Calculated properties

With DFT-r2SCAN, we obtain for Sc₂InSe (space group R-3m, No. 166) an elastic constant (C11) of 121 GPa, an elastic constant (C12) of 34.6 GPa, an elastic constant (C13) of 61.3 GPa, an elastic constant (C33) of 118 GPa, an elastic constant (C44) of 57.0 GPa and an elastic constant (C14) of 27.4 GPa.

Calculations on Mg(IO₃)₂ (space group P2₁, No. 4) with DFT-r2SCAN yield an elastic constant (C44) of 30.2 GPa, an elastic constant (C55) of 37.0 GPa, an elastic constant (C66) of 18.0 GPa, an elastic constant (C15) of 0.2 GPa, an elastic constant (C25) of -0.3 GPa and an elastic constant (C35) of -1.3 GPa.

Calculations on Ta₂Ni₄Zn₃ (space group P-3m1, No. 164) with DFT-r2SCAN yield an elastic constant (C11) of 302 GPa, an elastic constant (C12) of 156 GPa, an elastic constant (C13) of 119 GPa, an elastic constant (C33) of 327 GPa, an elastic constant (C44) of 38.0 GPa and an elastic constant (C14) of 42.4 GPa.

Calculations on YSiS3 (space group P21/c) with DFT-r2SCAN yield an elastic constant (C44) of 32.9 GPa, an elastic constant (C55) of 26.3 GPa, an elastic constant (C66) of 36.5 GPa, an elastic constant (C15) of -1.2 GPa, an elastic constant (C25) of -4.9 GPa and an elastic constant (C35) of 4.5 GPa.

Calculations on Ca₂LaAu₂ (space group P4/mbm, No. 127) with DFT-r2SCAN yield an elastic constant (C11) of 76.9 GPa, an elastic constant (C12) of 47.3 GPa, an elastic constant (C13) of 37.9 GPa, an elastic constant (C33) of 53.9 GPa, an elastic constant (C44) of 22.0 GPa and an elastic constant (C66) of 22.4 GPa.

With r2SCAN+rVV10, we obtain for BaSr₂As₂ (space group P-3m1, No. 164) an elastic constant (C11) of 61.9 GPa, an elastic constant (C12) of 29.4 GPa, an elastic constant (C13) of 26.6 GPa, an elastic constant (C33) of 30.5 GPa, an elastic constant (C44) of 27.5 GPa and an elastic constant (C14) of -4.8 GPa.

Calculations on Li2FeBr4 (space group Cmmm) with r2SCAN+U yield an elastic constant (C44) of 14.9 GPa, an elastic constant (C55) of 10.6 GPa and an elastic constant (C66) of 15.3 GPa.

Calculations on Sr3Co4Si4 (space group I-43m) with DFT-r2SCAN yield an elastic constant (C11) of 156 GPa, an elastic constant (C12) of 29.3 GPa and an elastic constant (C44) of 47.3 GPa.

With DFT-r2SCAN, we obtain for half-Heusler ZrCoBi an elastic constant (C11) of 260 GPa, an elastic constant (C12) of 66.1 GPa and an elastic constant (C44) of 56.3 GPa.

Calculations on La₆As₂TeSe₃ (space group C2/m, No. 12) with r2SCAN+rVV10 yield an elastic constant (C44) of 74.2 GPa, an elastic constant (C55) of 30.9 GPa, an elastic constant (C66) of 26.1 GPa, an elastic constant (C15) of 22.4 GPa, an elastic constant (C25) of -11.3 GPa and an elastic constant (C35) of -9.4 GPa.

With DFT-r2SCAN, we obtain for Ag2Cr2SbS6 (space group C2/m) an elastic constant (C44) of 0.6 GPa, an elastic constant (C55) of 1.6 GPa, an elastic constant (C66) of 38.6 GPa, an elastic constant (C15) of 0.8 GPa, an elastic constant (C25) of 2.9 GPa and an elastic constant (C35) of 6.0 GPa.

Calculations on Fe8Sn2B3 (space group Pmmn) with DFT-r2SCAN yield an elastic constant (C44) of 77.3 GPa, an elastic constant (C55) of 61.4 GPa and an elastic constant (C66) of 101 GPa.

With DFT-r2SCAN, we obtain for Sc₂Cr₂C₃ (space group C2/m, No. 12) an elastic constant (C46) of 14.8 GPa.

With DFT-r2SCAN, we obtain for TeSO₄ (space group Cc, No. 9) an elastic constant (C11) of 63.9 GPa, an elastic constant (C12) of 6.4 GPa, an elastic constant (C13) of 20.8 GPa, an elastic constant (C22) of 73.4 GPa, an elastic constant (C23) of -0.6 GPa and an elastic constant (C33) of 42.2 GPa.

Calculations on Co₃PdTe₈ (space group C2/m, No. 12) with r2SCAN+rVV10 yield an elastic constant (C11) of 47.4 GPa, an elastic constant (C12) of 31.5 GPa, an elastic constant (C13) of 33.7 GPa, an elastic constant (C22) of 122 GPa, an elastic constant (C23) of 56.8 GPa and an elastic constant (C33) of 125 GPa.

Calculations on C18H16N14O2Zn (space group P-1) with r2SCAN+rVV10 yield an elastic constant (C11) of 31.3 GPa, an elastic constant (C12) of 20.1 GPa, an elastic constant (C13) of 19.0 GPa, an elastic constant (C22) of 72.3 GPa, an elastic constant (C23) of 52.6 GPa and an elastic constant (C33) of 62.1 GPa.